DFT results

crystal, space group, method, remark, heat of formation [eV/atom]
Ge₂NiSr, Cmcm, TM, doubtful: it includes the strain energy of another functional's geometry, -0.6
In₈Pb₃, C2/m, PET-OMAD-S (machine-learned potential), doubtful: it relaxed to a cell whose proportions differ from the given one's by over 8%, 0.0